With r2SCAN + Boltzmann transport, we obtain for Si-terminated fluorite NiSi2(111) under a thin melt-quenched TiN layer (layer of 44 atoms per nm², mean of 2 samples, cut with its top layer 0.78 Å above the next (Ni) layer, 151 Å² surface cell) (remark: this method missed its lab check on pure metals; a learned potential made the layer; so thin a layer can crystallize, which makes the result depend on the cell) a non-specularity 1 − p of electron scattering (0 if specular) of 0.756 and a resistivity increase due to surface scattering times film thickness, per surface, for thick films of 22.91 μΩ cm nm.